compound  case  theory  remark  log10 of the equilibrium fractional coverage of the molecular (non-dissociated) precursor state at 250 °C, ignoring its reactions
amorphous SiO2 with 4.1 OH per nm²  trichloro(cyclopentadienyl)hafnium adsorbed, 1.45 nm² cell, gas at 10 Pa  transition-state theory on rev-vdW-DF2//r2SCAN+rVV10  not checked against measurements; one patch of a glass that a learned potential made; the slab has a lower form  -7.9